Crystal & Case & Functional & Remark & Result \\
\hline
clean Cu(111) surface & reaction RuO4 → RuO4* (between the inhibitors) at a full inhibitor layer of butanoic acid (bound by nPrCOOH → C4H7O2* + ½ H2; 6.1 per nm²), less one molecule per cell,, surface cell area 1.48 nm² & r²SCAN+rVV10 & not checked against measurements; the inhibitors move aside, over an unknown barrier & adsorbed-product state energy with respect to the isolated reactants -3.30 eV \\
non-crystalline InGaZnO$_{4}$ formed by cooling at 270 kelvin per picosecond & O atom (neighbours Ga at 1.89 Å (which has 4 O), In at 2.15 Å (6 O), In at 2.30 Å (5 O), In at 2.37 Å (4 O); 2.45 Å from the defect) at interstitial H (charge -1; as H on metal; nearest metals In at 1.9 Å, In at 1.9 Å, Zn at 2.9 Å, Ga at 3.1 Å and Zn at 3.7 Å) & r2SCAN meta-GGA & such values missed their lab check; a learned potential made the glass; usually not the lowest form at this charge & ¹⁷O quadrupole coupling constant (C_Q) -1.65 MHz; electric-field-gradient (EFG) asymmetry η 0.79 \\